{"formula": "HfRhAs", "sg": "Pnma", "case": "(010) surface, 7.8 Å film", "xc": "optB86b-vdW", "remark": "doubtful: it includes the strain energy of another functional's geometry", "specific surface energy [J/m2]": 2.1}